Calculated properties

compound & symmetry & theory & volume [Å³/atom] \\
\hline
Ag$_{2}$BeSe$_{3}$SnTe & #1 & SOGGA & 24.8 \\